Simulation summary

Formula, Symmetry, System, Method, Remark, Density of states within about 0.4 eV of the Fermi level [states/eV per atom]
Hf3Cu4Ge2, P-62m, -, rSCAN, -, 0.311
Y3Pt8Cu, Cm, "neutral Cu-on-Pt antisite (site 1 of 4), 36-atom cell", r2SCAN, -, 0.519
Mo3VSe7Te, Cm, "iodine at the selenium position (I_Se) (site 3 of 5), 1 in 28", HSE06+D3(BJ), -, 0.265
BaCaZn2Sn2, P-3m1, -, PBEsol, doubtful: it relaxed to a cell whose proportions differ from the given one's by over 8%, 0.272